When the initial uptake of MoCl5 after the inhibitor trichloro(propyl)silane (100 Pa; a full layer wherever it stays) on clean Mo(110) vs. a-Si3N4 bearing 4.3 NH2/nm² and 4.3 NH/nm² (partial pressure of the precursor: 10 Pa) is calculated with transition-state theory on optB88-vdW//r2SCAN+rVV10 (no better than guessing on published processes) (remark: r2SCAN+rVV10 missed its lab check on sticking probabilities; first steps on ideal surfaces, not a film's selectivity; one patch of a glass that a learned potential made; the limits are for a further step that takes 1 s or no time; the slab has a lower form; this approach missed its lab check on selectivity; uptake on Mo(110) is rough; uptake on Si3N4 is rough), the lower limit of log10 of the uptake rate on Mo(110) over that on Si3N4 (250 °C) is 14.8 and the upper limit of log10 of the uptake rate on Mo(110) over that on Si3N4 (250 °C) is 17.1.